DFT results

c-silicon, vanadium interstitial, charge +1, spin 2, about D2d symmetry, nucleus: Si with 4 Si at 2.35 to 2.42 Å and 1 V at 2.75 Å, 2.75 Å from the atom with the most spin, mean of 2 alike by PBEsol on HSE06 geometries (remark: the ground state is unsure; not a gapped ground state in this method) → net unpaired spin inside the atomic Voronoi polyhedron 0.088 electrons
monoclinic hafnium dioxide, Oᵢ-Oᵢ, charge +1, spin 1/2, about C1 symmetry, nucleus: O with 1 O at 1.37 Å and 3 Hf at 2.21 to 2.82 Å, part of the defect and with the most spin by r2SCAN on HSE06 geometries → net unpaired spin inside the atomic Voronoi polyhedron 0.517 electrons
4H-silicon carbide (P6₃mc), v_Si, 4H polytype, charge -3, spin 1/2, on the quasi-cubic site of Si, about Cs symmetry, nucleus: C with 3 Si at 1.78 to 1.79 Å, 3.39 Å from the atom with the most spin by HSE → net unpaired spin inside the atomic Voronoi polyhedron 0.016 electrons, s-orbital spin population in the atom's PAW sphere 0.001 electrons, p-orbital spin population in the atom's PAW sphere 0.008 electrons
quartz (silicon dioxide) (P3₂21), substitutional vanadium on the Si site, charge -1, spin 1, about C2 symmetry, nucleus: Si with 4 O at 1.58 to 1.63 Å, 3.16 Å from the atom with the most spin, mean of 2 alike, the lower in isotropic coupling's size of 2 such by HSE → net unpaired spin inside the atomic Voronoi polyhedron 0.004 electrons, s-orbital spin population in the atom's PAW sphere 0.001 electrons, p-orbital spin population in the atom's PAW sphere 0.002 electrons, d-projected spin magnetization within the atom's PAW sphere 0.001 electrons